Computed values

Task: estimate the CCSD(T)//PBE0-D3(BJ) result for the gas-phase reaction Ga(nBu)Cl2 → GaHCl2 + C4H8 (C4H8: 1-butene) (remark: not checked against measurements).
Answer: reaction enthalpy at 298 K 121.2 kJ/mol